* tetragonal Fe4O5 [No. 87]: DFT-HSE06 computed band gap 0.00 eV
* orthorhombic PbH3Br [No. 36]: HSE06+D3 computed band gap 4.20 eV
* monoclinic AuGe4GaSb4 [No. 3], under 3 GPa pressure: HSE03 computed band gap 0.00 eV
* trigonal SnHfS2Te2 [No. 164]: HSE06+D3(BJ) computed band gap 0.00 eV
* CdHgZn2S4 [I-42m], -1% uniaxial strain along [001]: DFT-HSE06 computed band gap 2.06 eV
* FeS [P63/mmc]: DFT-HSE06 (remark: doubtful) computed band gap 1.06 eV [experiment: FeS (phase not stated): band gap = 0.1 eV]
* monoclinic ZrHfI4Cl2 [No. 5], (001)-plane biaxial strain: -2%: HSE06+D3(BJ) (remark: doubtful) computed band gap 0.52 eV
* monoclinic ordered Mg0.5Hg0.5Se [No. 15]: DFT-HSE06 computed band gap 2.09 eV
* monoclinic Au3Cu5Co2Fe2 [No. 8], (001)-plane biaxial strain: -1%: DFT-HSE06 computed band gap 0.00 eV
* rhombohedral CuBr3 [No. 166]: DFT (LDA) computed band gap 0.00 eV
* hexagonal Sn3WS4Te4 [No. 187], in the WMo3S4Te4 lattice: HSE06+D3(BJ) computed band gap 0.00 eV
* trigonal MoWSn2Se8 [No. 156], strained +6.75% in shear between [0001] and [1-100]: DFT-HSE06 computed band gap 0.00 eV
* orthorhombic NbO2 [No. 42]: DFT (LDA) computed band gap 0.00 eV [experiment: NbO2 (I41/a): band gap = 0.88 eV]
* monoclinic Pb2Ge3C [No. 8], in the Sn2Ge3C lattice: AM05 computed band gap 0.00 eV
* CH3Cl3Sn [Pnma], +2.4% shear strain between [001] and [010]: r2SCANh computed band gap 5.03 eV
* trigonal Cr2FeSrO8 [No. 164], -1% axial strain in the [11-20] direction: DFT (LDA) computed band gap 0.00 eV
* CaCu2O2 [I41/amd]: PBEsol+D3(BJ) computed band gap 1.46 eV
* monoclinic Al2GaIn3As5P [No. 8]: PBEsol0 computed band gap 1.83 eV
* tetragonal ZnPd5Sb [No. 123]: DFT (LDA) computed band gap 0.00 eV
* tetragonal NiLiNaKO2 [No. 119]: DFT-HSE06 (remark: doubtful: the run may have ended in a false, metastable or unconverged electronic or spin state) computed band gap 0.00 eV
* orthorhombic VNbN2 [No. 43]: DFT-PBEsol computed band gap 0.00 eV
* Li2AgAsSeS3 [Cm], +2.4% biaxial strain in the (100) plane, other dimensions held: DFT-HSE06 computed band gap 2.45 eV
* orthorhombic Zn2Mg2CaSrGe4 [No. 21], -2% axial strain in the [001] direction: DFT-r2SCAN computed band gap 0.00 eV
* orthorhombic MgHF [No. 46]: DD-r2SCANH computed band gap 8.16 eV